First-principles data

crystal	symmetry	case	theory	result
trigonal Al$_3$Ga$_2$InN$_6$	P3m1, #156	$\mathrm{Fe_{Ga}}$ center (site 1 of 2), sublattice concentration 1/6	DFT-PBEsol	lattice constant a 3.201 Å; lattice constant c 15.64 Å; mean distance from the doped site to its 4 nearest neighbours 1.966 Å; change in volume per atom 0.094 %
tetragonal Al$_5$Mn$_2$	P4/mbm, #127	-	DFT-PBE	lattice constant a 8.787 Å; lattice constant c 2.697 Å; density 3.904 g/cm³; mean distance to the nearest neighbour 2.620 Å; shortest distance between two atoms 2.590 Å
hexagonal ordered Ta$_{0.5}$Nb$_{0.5}$C	P$\bar{6}$m2, #187	-	DFT-r2SCAN	lattice constant a 3.053 Å; lattice constant c 5.733 Å; density 10.69 g/cm³; mean distance to the nearest neighbour 2.269 Å; mean distance from Nb to its 6 nearest neighbours 2.278 Å
tetragonal titanium diantimonide	I4/mcm, #140	$\mathrm{Mo_{Ti}}$ center, sublattice concentration 1/8	DFT-r2SCAN	lattice constant a 6.683 Å; lattice constant c 5.802 Å; mean distance from the doped site to its 10 nearest neighbours 2.902 Å; change in volume per atom -0.511 %